CaAg2Zn2 (space group I4/mmm) by DFT-r2SCAN -> Ca-3d N(EF) per eV per Ca atom 0.57, Ag-4d N(EF) per eV per Ag atom 0.040, Zn-3d N(EF) per eV per Zn atom 0.006
HfRh₅ (space group Cmmm) by DFT-r2SCAN -> bulk modulus B0 249 GPa
C₄H₆Cl₄N₂Te (space group P1̄) by r2SCAN+rVV10 -> pressure derivative of the band gap -126 meV/GPa, computed hydrostatic deformation potential of the gap (dE_g/dlnV) 1.30 eV, computed hydrostatic deformation potential of the lowest direct gap (dE/d ln V) 1.27 eV, bulk modulus 10.3 GPa
Sr₃ScSn₂O₉ (space group P3̄m1) by DFT-HSE06 -> computed E_gap 0.0 eV
Sc4NiCu2Ag (space group R-3m) by DFT-r2SCAN -> electronic density of states at the Fermi level N(EF) 0.69 per eV per atom
Sr₂AgSn₃ (space group Cm) by DFT-r2SCAN -> ΔHf -0.5 eV per atom
Ca₂CoWO₆ (space group C2/m) by r2SCAN+U -> K/G 2.37, longitudinal sound velocity vL 6.37 km s⁻¹, transverse acoustic velocity 3.31 km s⁻¹, average acoustic velocity 3.71 km s⁻¹, θ_Debye 485 K, amorphous limit of the lattice thermal conductivity 1.4 W/(m K)
TiV₂Pt (space group P4₂/mmc) by DFT-r2SCAN -> reflectance at 450 nm 61 %, reflectance at 550 nm 65 %, reflectance at 633 nm 67 %, reflectance at 650 nm 68 %
La₃IrIn₅ (space group P6̄2m) by DFT-r2SCAN -> maximum ρλ over the transport axes 56.7 ×10⁻¹⁶ Ω m²
Ta₂Pt₉Al (space group P4/mmm) by DFT-r2SCAN (remark: metallic, and in good metals electrons carry most of the heat) -> K/G 2.68, longitudinal sound velocity vL 4.54 km s⁻¹, transverse acoustic velocity 2.27 km s⁻¹, average acoustic velocity 2.54 km s⁻¹, θ_Debye 304 K, amorphous limit of the lattice thermal conductivity 0.82 W/(m K)
Ac₂ONI (space group I4̄m2) by r2SCAN+rVV10 -> DOS effective mass md* of the conduction band 0.65 mₑ, effective density of states in the conduction band at room temperature 1.3e+19 cm⁻³, energy offset of the second conduction band from the first 1.00 eV, effective hole mass 1.7 mₑ, hole density-of-states effective mass 3.6 mₑ, NV (300 K) 1.7e+20 cm⁻³
TaMnB₃ (space group Cmcm) by DFT-r2SCAN -> elastic stiffness C11 475 GPa, elastic stiffness C12 114 GPa, elastic stiffness C13 156 GPa, elastic stiffness C22 540 GPa, elastic stiffness C23 116 GPa, elastic stiffness C33 625 GPa
MgRh6B5 (space group C2/m) by DFT-r2SCAN -> Im ε_inter at ħω = 0.5 eV 23, Im ε_inter at ħω = 0.75 eV 26, Im ε_inter at ħω = 1 eV 25, Im ε_inter at ħω = 1.25 eV 24, Im ε_inter at ħω = 1.5 eV 23, Im ε_inter at ħω = 2 eV 18
LiBa4Y2Cu5O14 (space group Fmm2) by DFT-r2SCAN -> main component Vzz of the EFG tensor at Li 0.07 ×10²¹ V/m², lithium electric field gradient (EFG) asymmetry parameter 0.73, modulus of the lithium nuclear quadrupole coupling e²Qq/h 0.063 MHz, Li NQR frequency ν_NQR (highest line) 0.034 MHz, main component Vzz of the EFG tensor at Y 2.45 ×10²¹ V/m², yttrium electric field gradient (EFG) asymmetry parameter 0.80
TlVW₂O₈ (space group P3̄m1) by r2SCAN+U -> V spin moment magnitude (with SOC) 1.50 μ_B
Pd₆TeSe (space group Amm2) by DFT-r2SCAN -> Im ε_inter at ħω = 0.5 eV 82, Im ε_inter at ħω = 0.75 eV 46, Im ε_inter at ħω = 1 eV 34, Im ε_inter at ħω = 1.25 eV 25, Im ε_inter at ħω = 1.5 eV 22, Im ε_inter at ħω = 2 eV 16